At the harmonic transition-state theory on RPBE//rev-vdW-DF2 level, the reaction Co(acac)3* → Co(CH3C(O)CHC(CH2)O)(acac)2* + H* on Co/Si-terminated CoSi(100) precovered with 10.2 H per nm² (1.56 nm² cell, acac: acetylacetonate) (remark: may be too fast, as any rise to the separated fragments isn't counted) shows a log10 of the reactive uptake coefficient at 300 °C, excluding site blocking by the layer of -42.0.
At the ωB97M-V/SMD//B3LYP-D4 with 12 explicit outer waters level, [Nb(C6H4O2)(C6H5O2)(OH)2(H2O)](aq) (octahedral, singlet, ligand bound by 3 phenolic O, protonated at phenolic O; ligand, in any protonation state: catecholate) shows a sum of IAO charges on the outer-shell water molecules of 0.21 e.
At the HSE06 on r2SCAN geometries level, an O atom (bonded to 1 In, 1 Ga and 1 Zn at 1.80 to 2.10 Å) (the lower in coupling of 2 such) in amorphous multicomponent oxide with In, Ga and Zn cations in a mole ratio of 1:1:2 (quenched, defect-free, sample ID 8) (remark: such values missed their lab check; a learned potential made the glass) shows a C_Q (e²qQ/h) of ¹⁷O of 4.59 MHz.
At the RPBE//r2SCAN+rVV10 level, the etch reaction MgO(s) + 2 HCl(g) + 2 N2H4(g) → MgCl2(N2H4)2(g) + H2O(g) of bulk MgO (Fm-3m) (remark: only r2SCAN+rVV10 has a lab check's verdict) shows an overall energy of reaction per atom etched of -1.38 eV.
At the r2SCAN on HSE06 geometries level, As on N's site next to Mn on Ga's site in wurtzite GaN (P63mc) (charge +2, spin 1, about C3v symmetry, nucleus: Ga with 3 N at 1.92 Å and 1 As at 2.32 Å, 3.8 Å from the atom with the most spin, mean of 3 alike) (remark: the isotropic part lacks core polarization; in a test radical the isotropic part was over 25% off the all-electron value) shows a Fermi contact term for ⁶⁹Ga of 10.8 MHz and a ⁶⁹Ga anisotropic hyperfine parameter b (A∥ = a + 2b) of 1.73 MHz.
At the BEEF-vdW on rev-vdW-DF2 geometries level, an ordered monolayer of the sulfonic acid C18H38O3S (R-SO3H → RSO3* + ½ H2, R = octadecyl) on Rh(111) (clean surface) (packing density 4.6 molecules/nm², 2 per supercell) (remark: not checked against measurements) shows a reaction energy per molecule relative to the uncoated surface and gas-phase molecules (negative = favorable) of -1.67 eV and a surface work function prior to functionalisation of 5.36 eV.
According to PBEsol on rescaled r2SCAN geometries, a single C atom inserted into amorphous Ti47N33O20 (one supercell, lowest-energy site, neighbors Ti 2.07, Ti 2.21, Ti 2.26, Ti 2.27, Ti 2.31, Ti 2.62 Å, no zero-point energy) (remark: not checked against measurements; a site's energy may be too low, if the glass itself settled; a most stable site has a host atom moved to another place, and a lower one may have been missed; a learned potential made the glass) has a solution energy per atom at the lowest-energy site, referenced to diamond of -0.87 eV.
At the transition-state theory on r2SCAN+rVV10 level, one adsorbed W atom on a (110)-oriented Cu substrate compressed by 3% along both in-plane directions (remark: not checked against measurements; the adatom is metastable, as it's lower once it enters or rearranges the surface; the adatom is partly embedded, or the surface buckles under it; the prefactor is assumed, and may be tenfold off) shows a single-path hopping rate in the most favourable direction at 25 °C of 260000 s⁻¹, a single-path hopping rate in the most favourable direction at 100 °C of 7.9e+06 s⁻¹, a single-path hopping rate in the most favourable direction at 250 °C of 3.9e+08 s⁻¹ and a single-path hopping rate in the most favourable direction at 400 °C of 3.4e+09 s⁻¹.
According to LDA on r2SCAN+rVV10 geometries, a shorted capacitor of polar (Pca21) Hf0.5Zr0.5O2 (111) between Pt(111) electrodes (6 cation planes thick, ordered alloy, fcc Pt strained to fit the film, abrupt single-domain model, polarization counted from cubic fluorite, with 1/2 N added for each outermost cation at its top interface) (remark: not checked against measurements; an electrode reconstructed) has an interface-averaged electron Schottky barrier in the up-polarized state minus that in the down-polarized state of -0.35 eV and an energy of the up-polarized state relative to the down-polarized state of 0.00 J/m².
According to HSE06, an O atom (bonded to 2 Si at 1.64 to 1.66 Å with an angle of 129°; 4.9 Å from the defect's centre; 1.0 Å into the amorphous SiO2 from the interface at the Si face (0001) of 4H-SiC) at a regular C-C bond with added 2 H (charge 0; 0.6 Å into the 4H-SiC from the interface at the Si face (0001) of 4H-SiC) in a stack of SiO2/4H-SiC (polar faces, model 4) (remark: one small model of the interface; the named bond stays whole, and another breaks) has an oxygen partial atomic charge (IAO scheme, ground state) of -0.90 e.
According to PBEsol (partly with r2SCAN force constants) + T-matrix and Boltzmann transport, Gd on Zn's site in ZnInGaO4 (R3m) (ordered model, charge +1, no free-carrier scattering, 1e20 defects/cm³, averaged over directions) (remark: the same calculation in r2SCAN missed its lab check on dopants that give free carriers; the defect's scattering is probably a little low; the real, disordered material conducts heat much less well) has a lattice thermal conductivity κL at 200 K of 23.7 W/(m·K), a lattice thermal conductivity κL at 400 K of 11.7 W/(m·K) and a lattice thermal conductivity κL at 600 K of 8.02 W/(m·K).
At the r2SCAN on HSE06 geometries level, a Tc atom occupying a Hf lattice site in baddeleyite-type hafnium(IV) oxide (charge -2, spin 1/2, about C1 symmetry, nucleus: Hf with 7 O at 2.00 to 2.25 Å, 3.28 Å from the atom with the most spin) shows an integrated spin magnetization in the atom's Voronoi volume of -0.003 electrons.
At the rev-vdW-DF2 level, the surface reaction Al(C2H5)2(ads) + RuCl4(ads) → Al(C2H5)2Cl(ads) + RuCl3(ads) on Al/Ru-terminated RuAl(110) shows a r(Ru···Cl) of the scissile bond in the transition structure of 2.73 Å, a length of the forming Al-Cl bond in the transition state of 2.56 Å, an imaginary frequency of the transition state (magnitude, rigid slab) of 111 cm^-1, a transition-state net Bader charge of the adsorbate of -1.32 e and an E_ZPE(TS) − E_ZPE(IS) of -0.06 eV.
At the rev-vdW-DF2 level, the reaction Ru(cod)(CO)3* → Ru(cod)(CO)2* + CO* on Ru(0001) precovered with 7.5 NH per nm² (1.59 nm² cell, cod: 1,5-cyclooctadiene) (remark: this method missed its lab check on clean surfaces' barriers; it may split as it lands; the layer has a lower arrangement that the search missed) shows a barrier height from the adsorbed reactant to the transition state of 0.09 eV.
According to r2SCAN, Mo-Si divacancy in MoSi2 (I4/mmm) (remark: this method missed its lab check on diffusion in compounds; a lower path may exist; uses lower magnetic states in which it wasn't relaxed) has a migration barrier perpendicular to the c axis of 4.13 eV, a migration energy in the basal plane, referenced to the lowest-energy metastable state on the migration path of 3.60 eV and a migration energy along the c axis of 4.92 eV.
According to r2SCAN+rVV10//rev-vdW-DF2, the reaction HCOOH* → COOH* + H* on Mo(110) precovered with 2.3 (EtCp) per nm² (1.75 nm² cell) (remark: the same calculation in rev-vdW-DF2 missed its lab check on clean surfaces' barriers; the barrier may be far too high, as the path may not begin at the reactant's lowest pose; any barrier to entering the layer is left out) has an ETS − E(gas-phase reactant) of -1.37 eV.
According to r2SCAN, a defect pair of a Na atom occupying a Zn lattice site and an Ag atom occupying a Zn lattice site in zinc-blende ZnS (F-43m, cubic) (most stable geometry for each charge state) (remark: the pair may not be bound; not checked against measurements) has a ΔV_rel (q = -2, EF = EV) of 19.2 Å3, a relaxation volume for q = -2, EF at the CBM of 0.5 Å3, a minimum dE_f/dε over defect orientations for biaxial tensile strain in the (001) plane, q = -2, EF at the VBM of -84 meV/%, a biaxial strain coefficient of the defect formation energy ((001) plane, tensile positive), highest value over all orientations, charge state -2, Fermi energy at the valence-band edge of -60 meV/%, a lowest slope of formation energy vs. tensile strain among defect orientations, uniaxial stress along [110], charge -2, Fermi level at the valence band maximum of -44 meV/% and a maximum strain derivative of the defect formation energy over orientations, uniaxial tension along [110], charge state -2, Fermi level at the VBM of -21 meV/%.
At the rev-vdW-DF2 level, the band of the antisymmetric Ge-H stretch of GeH3 bonded to Si (one mode per cell) at the reacting site after the step GeH4(g) → GeH3* + H* (at the two atoms of one dimer (bare Si and bare Sn)) on bare Si(001)-2×1 (cell area 2.4 nm²) (remark: the product may have lower forms) shows an average length of the bonds undergoing the stretching vibration of 1.541 Å.
At the r2SCAN level, LiF (Fm-3m) (in tension along [111], other stresses relaxed) (remark: past the first instability in r2SCAN) shows a true stress at 17.5% elongation of 23.2 GPa, a true stress at 20% elongation of 25.8 GPa, a true stress at 22.5% elongation of 27.9 GPa, a true stress at 25% elongation of 29.9 GPa, a true stress at 27.5% elongation of 31.5 GPa and a true stress at 30% elongation of 33.1 GPa.
According to transition-state theory on r2SCAN+rVV10, the reaction Si-O + NH3 → Si-NH2 + H-O of one molecule with one Si-O bond in amorphous phase of ZrSiO4 (attack on the Si of one SiO4 unit, at a 1.68 Å bond selected for a low-lying product, leaving O shared by 1 Si and 2 Zr at 101° and 129° to that bond) (remark: not checked against measurements; a learned potential made the glass; other bonds change too; may be several orders of magnitude too high; the search is unsure in glasses with a metal; no tunnelling or back reaction) has a log10 of the reaction rate per bond in s⁻¹ at 25 °C, in equilibrium with the gas at 1 bar of -29.8.
According to r2SCAN, a Ga atom (neighbours O at 1.91, 1.92, 1.94 and 2.02 Å; H at 1.60 Å; nearest metal Ga at 2.93 Å; 1.6 Å from the defect) at an O vacancy holding one H (charge -1; as H on metal; the missing O was bonded to 1 In and 2 Ga; nearest metals Ga at 1.7 Å, Ga at 2.1 Å, Ga at 2.5 Å, In at 3.2 Å and In at 3.4 Å) in amorphous multicomponent oxide with In, Ga and Zn cations in a mole ratio of 1:2:1 (remark: not checked against measurements; a learned potential made the glass; metals trap two of the electrons, and in HSE06 such forms are almost never as stable as charge +1; includes a lasting rearrangement of the glass; without the cell's charged background, about 0.2 eV higher per unit of positive charge; with the core hole its sign may differ) has an initial-state contribution to the Ga 1s binding energy shift from the average over Ga atoms in the defect-free film of -0.18 eV and a ΔEB(Ga 1s, initial state) with respect to the same site in the defect-free cell of -0.11 eV.
According to ωB97M-V/SMD//B3LYP-D4, aqueous-phase Ge-O bond scission by H3PO4 in the SiGe oxide model cluster Ge(OH)3-OSiH3 (microsolvated with 1 extra H2O, 1 mol·L⁻¹ etchant, associative (via adduct)) (remark: this method missed its lab check) has a ΔG‡ at 25 °C (maximum rise in G from the reactants or any prior minimum) of 41.9 kJ/mol, a log10(k_Eyring/s⁻¹) per bond at 25 °C with 1 mol/L etchant of 5.5 and a log10 k_Eyring (second order, per bond, k in L mol⁻¹ s⁻¹, dilute limit, 25 °C) of 5.5.
At the G0W0@ωB97X-D3(BJ)//ωB97X-D3(BJ) level, gaseous Sn(dmamp)2 (name: bis(1-dimethylamino-2-methyl-2-propoxo)tin) (remark: not checked against measurements) shows a binding energy of the occupied level numbered 14 from the HOMO, degenerate sets counted once of 14.7 eV, a binding energy of the occupied level numbered 15 from the HOMO, degenerate sets counted once of 15.0 eV, a binding energy of the occupied level numbered 16 from the HOMO, degenerate sets counted once of 16.1 eV, a binding energy of the occupied level numbered 17 from the HOMO, degenerate sets counted once of 16.6 eV, a binding energy of the occupied level numbered 18 from the HOMO, degenerate sets counted once of 17.8 eV and a binding energy of the occupied level numbered 19 from the HOMO, degenerate sets counted once of 19.9 eV.
At the LAK on r2SCAN geometries level, an In atom (bonded to 5 O; 2.71 Å from the defect) at interstitial H (charge -1; as a hydroxyl; nearest metals Zn at 2.5 Å, Zn at 2.6 Å, In at 2.7 Å, In at 2.8 Å and In at 2.9 Å) in amorphous In-Zn oxide (In:Zn = 2:1) (remark: such values missed their lab check, which had only other elements; a learned potential made the glass; metals trap two of the electrons, and in HSE06 such forms are almost never as stable as charge +1; includes a lasting rearrangement of the glass) shows a ¹¹⁵In NQCC (C_Q) of 174 MHz.
According to HISS, an O vacancy with added H and OH near the interface of SiO2 on Si0.5Ge0.5(001) strained to Si (depth in Si0.5Ge0.5 = 0.3 Å, relative to interface 1) (remark: one site in one model; a lower structure may be missing; not checked against measurements) has a ΔE_rxn for passivation against H2 and O2 molecules at a mid-gap EF of Si0.5Ge0.5 (negative exothermic) of -4.17 eV and a passivation reaction energy (negative if exothermic) from H2O (Fermi level at mid-gap of Si0.5Ge0.5) of -1.41 eV.
At the HISS level, interstitial-type Cl defect near the boundary of a SiO2 layer on Si3N4 (amorphous SiO2 layer, 2.5 Å away from interface 2, bonded to 1 nitrogen when the charge is +1 and to 1 silicon when it is -1) (remark: one site in one model; its depth differs with its charge; the same calculation in HSE06 missed its lab check) shows a thermodynamic transition level ε(+1/0) relative to the valence band maximum of amorphous Si3N4 of 0.63 eV.
At the ωB97X-D3(BJ) level, the gas-phase protolysis Pt(MeCp)(CH3)3 + (CH3)2NNH2 → Pt(CH3N(CH3)NH)(MeCp)(CH3)2 + CH4 shows a length of the new platinum–nitrogen bond in the first reaction product of 2.02 Å, a Mayer bond order of the new Pt-N bond in the first product of 0.76, a Pt Hirshfeld charge (first product) of 0.53 e, a newly formed H–C bond distance in product 2 of 1.10 Å and a Mayer bond order of the new H-C bond in the second product of 1.00.
According to transition-state theory on RPBE//r2SCAN+rVV10, the reaction GeH4(g) → GeH3* + H* (dissociative adsorption; GeH3 goes to the In atom and H to the P atom) at two bonded surface atoms (bare In and bare P) on InP(110) surface without adsorbates (1.47 nm² surface cell) (remark: r2SCAN+rVV10 missed its lab check on barriers) has a base-10 logarithm of the per-site rate (s⁻¹, per free site) of barrier crossing from the gas at 1 Torr and 400 °C of -6.5, a base-10 logarithm of the per-site rate (s⁻¹, per free site) of barrier crossing from the gas at 1 Torr and 550 °C of -4.6 and a base-10 logarithm of the per-site rate (s⁻¹, per free site) of barrier crossing from the gas at 1 Torr and 700 °C of -3.2.
At the r2SCAN ΔSCF on HSE06 geometries level, a Si atom (bonded to 2 O at 1.59 Å, 1 N at 1.82 Å and 1 Si at 2.37 Å; 1.3 Å from the defect's centre; 1.1 Å into the amorphous SiO2 from the interface at the N face (000-1) of GaN) at an O vacancy (charge 0; 1.3 Å into the amorphous SiO2 from the interface at the N face (000-1) of GaN) in a stack of SiO2 on the polar faces of GaN (remark: atoms' shifts narrowly missed their lab check; one small model of the interface; the frozen core made Si's shifts 12% too large in test molecules) shows a Si 2p CLS vs. the same atom with the defect absent of -0.61 eV.
At the r2SCAN+rVV10 level, a neutral S atom on C's site in clean diamond(001)-2×1 (1.01 nm² cell) (remark: this method missed its lab check; a carrier lies partly on the slab's underside; its electronic state is in doubt; the reference's carrier lies at the surface, so it depends on that one's depth) shows an energy of the atom in the outermost layer relative to the ninth layer of -10.22 eV, a layer-9-to-layer-3 segregation energy, inter-row position, negative values favour segregation of -3.80 eV, a segregation energy from the ninth to the third atomic layer (under a dimer row), negative if favourable of -3.78 eV, an E_seg, 9th → 4th layer, between dimer rows (negative if favorable) of -2.73 eV, an E_seg(9→4), site below a dimer row, negative = favourable of -1.77 eV and a ΔE(9→6), negative when favorable of -0.71 eV.
According to PBEsol on r2SCAN geometries, an extra Co atom in amorphous LaAlO3 (charge 0, mean over cells' lowest sites) (remark: not checked against measurements; a learned potential made the glass) has a solution energy with bulk cobalt as the reference state of 2.44 eV and a solution energy relative to a free cobalt atom of -3.38 eV.
At the RPBE on r2SCAN geometries level, vacancy-assisted Bi migration in zirconium(III) nitride (Fm-3m, cubic) (substitutional on the N site, paired with a N vacancy, chemical potentials limited by the elemental phases or spontaneous vacancy formation, competing compounds neglected) (remark: the same calculation in r2SCAN missed its lab check; diffusion in real samples may be far faster) shows an activation energy of diffusion with equilibrium vacancies, Zr-rich of 2.55 eV and an activation energy of diffusion with equilibrium vacancies, N-rich of 4.52 eV.